crystal; symmetry; theory; volume [Å³/atom]
InSbS4; I-4, tetragonal; r²SCAN; 28.8